First-principles data

K2Li2SnTe4 (C222) by GGA-PBEsol -> transverse speed of sound in a polycrystal 0.997 km/s, elastic Debye temperature 103.5 K
CsRbSn2F6 (Amm2) by GGA-PBEsol -> transverse speed of sound in a polycrystal 1.208 km/s, elastic Debye temperature 142.7 K
YMoN$_{3}$ (Pmc2$_{1}$, No. 26) by GGA-PBEsol -> transverse speed of sound in a polycrystal 3.498 km/s, elastic Debye temperature 498.7 K
Mg2CdZnSe4 (Cm) by GGA-PBEsol -> transverse speed of sound in a polycrystal 1.946 km/s, elastic Debye temperature 221.0 K
NiW$_{3}$B$_{4}$ (Cm, No. 8) by GGA-PBEsol -> transverse speed of sound in a polycrystal 3.088 km/s, elastic Debye temperature 479.3 K
Nb6SnIr (Pm-3) by DFT-LDA -> transverse speed of sound in a polycrystal 2.851 km/s, elastic Debye temperature 369.6 K
Zn$_{4}$SeS$_{2}$Te (Cm, No. 8) by Stillinger-Weber (force field) -> transverse speed of sound in a polycrystal 2.717 km/s, elastic Debye temperature 318.9 K
Sc$_{2}$Co$_{5}$NiB$_{4}$ (Cmmm, No. 65) by GGA-PBEsol -> transverse speed of sound in a polycrystal 4.629 km/s, elastic Debye temperature 711.1 K